compound & symmetry & system & functional & remark & result \\
\hline
Ga5P2As3 & Imm2 & +1% uniaxial strain along [010] & PET-OMAD-S (machine-learned potential) & - & energy relative to the unstrained cell 0.715 meV/atom; uniaxial stress, positive in tension 1.056 GPa \\
lead bromide & - & two-dimensional crystal, +2.4% biaxial strain in its plane & BLYP & - & electron affinity 4.07 eV \\
ScNaSe$_{2}$ & R$\bar{3}$m, no. 166 & - & HSE06 hybrid DFT & - & computed smallest direct gap 3.047 eV \\
ZnSr$_{3}$O$_{4}$ & Pm$\bar{3}$m, no. 221 & - & DFT (PBEsol) & without LO-TO splitting & highest zone-center phonon frequency 354 cm-1 \\